Simulation summary

When Mn6AlGaN2 (Fm-3m) is calculated with rMS-RPBEl, the volume is 12.1 Å³/atom.
We ran PET-OMat-S (machine-learned potential) on Ge3C (R3m) and found that its formation energy is 0.55 eV/atom.
We ran HSEsol on Hf$_2$CoN (Cmcm, No. 63) (-2.4% strain along [010], no Poisson relaxation) and found that its density of states within about 0.2 eV of the Fermi level is 0.324 states/eV per atom, its energy relative to the unstrained cell is 9.328 meV/atom and its uniaxial stress, positive in tension is -9.619 GPa.
When MoRh (P$\bar{6}$m2, No. 187) is calculated with LDA, the volume is 14.0 Å³/atom.